First-principles data

## CoPtCu10 in C2/m, at 3 GPa
DFT-r2SCAN results
longest Pt bond length in the first coordination shell: 2.580 angstrom
relative volume change: -1.672 %

## tetragonal VW₂TiSi₈ in No. 123
DFT (LDA) results
mean atomic volume: 13.1 Å3/atom

## monoclinic V₅Ni in No. 10, ε_biax = +1% in the (001) plane
r2SCAN+rVV10 results
DOS within ~0.2 eV of EF: 1.185 states/eV per atom
energy relative to the unstrained structure: 2.111 meV/atom
avg. in-plane stress (+ = tension): 2.454 GPa

## tetragonal Al₂S₂Se in No. 109
DFT (LDA) results
electron effective mass m*: 0.33 m₀